| crystal | symmetry | method | result |
|---|---|---|---|
| nickel(III) phosphate (NiPO₄) | P2₁/c | r2SCAN+U | electrons per atom (filled shells, Ni 3d) 7.8; band centre from the valence band top (filled shells, Ni 3d) -4.41 eV; electrons per atom (filled shells, P 3p) 1.0; band centre from the valence band top (filled shells, P 3p) -4.94 eV; electrons per atom (filled shells, O 2p) 5.0; band centre from the valence band top (filled shells, O 2p) -2.78 eV |
| Zr₅SnGe₂ | I4/mcm | r2SCAN | mean interband ε2 from 800 to 2500 nm 30 |